| crystal | system | theory | remark | excess specific resistance relative to the clean boundary [fΩ m²] | ASR (area-specific resistance) [fΩ m²] | electron reflection coefficient R (mean) [%] | Landauer conductance per unit area [×10¹⁵ S/m²] |
|---|---|---|---|---|---|---|---|
| Sn impurity in a Σ7 [-111](321) symmetric tilt boundary of FCC Ir | replacing Ir, 1.21 solute atoms per nm² | r²SCAN + Landauer transport | this method missed its lab check on pure metals' clean boundaries; may not be converged | 0.003 | 0.758 | 60.3 | 0.7951 |
| N at the Σ9 (114)[1-10] symmetric tilt grain boundary in bcc W | interstitial occupancy, solute areal density of 2.35×10¹⁴ cm⁻² | PBEsol + SOC + Landauer transport | the same calculation in r2SCAN missed its lab check on pure metals' clean boundaries; the functionals differ widely on the added resistance; may not be converged | 0.040 | 1.63 | 56.9 | 0.3479 |
| Mg solute at the Σ13(431)[-111] symmetric tilt grain boundary of fcc Cu | replacing Cu, 1.02 solute atoms per nm² | r²SCAN + Landauer transport | this method missed its lab check on pure metals' clean boundaries; may not be converged | -0.003 | 0.139 | 13.8 | 0.9968 |
| Co substituting for Ni at the Σ3 (111)[1-10] symmetric tilt grain boundary in CsCl-type NiAl | 3.52 solute atoms per nm² | LDA + Landauer transport | the same calculation in r2SCAN missed its lab check on pure metals' clean boundaries; what a magnetic solute adds depends strongly on the functional; the functionals differ on the solute's moment; may not be converged; its magnetic state is unsure | 0.101 | 0.779 | 45.8 | 0.5880 |
| substitutional Mn on the Al sublattice at the Σ11 (113)[1-10] symmetric tilt boundary in L12 Al3Sc | with 1.81 solute atoms per square nanometre | LDA + Landauer transport | the same calculation in r2SCAN missed its lab check on pure metals' clean boundaries; the functionals differ widely on the added resistance; what a magnetic solute adds depends strongly on the functional; may not be converged | 0.090 | 1.80 | 50.8 | 0.2824 |
| B-containing (110) twin boundary of NiSi (structure type MnP, B in interstitial positions) | with 1.47 solute atoms per square nanometre | r²SCAN + Landauer transport | this method missed its lab check on pure metals' clean boundaries; may not be converged | 0.4 | 1.57 | 48.7 | 0.3104 |
| N at the (114)[1-10] Σ9 STGB of fcc Rh | interstitial occupancy, solute areal density of 3.26×10¹⁴ cm⁻² | r²SCAN + Landauer transport | this method missed its lab check on pure metals' clean boundaries; may not be converged | 0.163 | 0.573 | 57.5 | 1.005 |
| Cl impurity at the hcp Ru (11-23)[1-100] symmetric tilt GB | replacing Ru, 3.63 solute atoms per nm² | LAK + Landauer transport | the same calculation in r2SCAN missed its lab check on pure metals' clean boundaries; the solute changed the boundary's structure; may not be converged | 0.15 | 0.807 | 58.5 | 0.7252 |